Simulation summary

Tl4SeIF [P21/m] / r2SCAN+rVV10 / formation energy: -0.90 eV per atom
CaY4Se5 [I4/m] / DFT (r2SCAN) / formation energy: -2.06 eV per atom
RbPuSn2Br8 [P-1] / r2SCAN+U / formation energy: -1.38 eV per atom
C6H4CuNO2 [Fdd2, no. 43] / r2SCAN+rVV10 / formation energy: -0.24 eV per atom
C8H10Cl2N6Zn [C2/c] / r2SCAN+rVV10 / formation energy: -0.22 eV per atom
RbKTeSe4 [Cm, no. 8] / r2SCAN+rVV10 / formation energy: -0.74 eV per atom
Sr6IrBi2 [P-62m, no. 189] / r2SCAN+rVV10 / formation energy: -0.66 eV per atom
Li4Sm3DyTe8 [R-3m, no. 166] / r2SCAN+rVV10 / formation energy: -1.53 eV per atom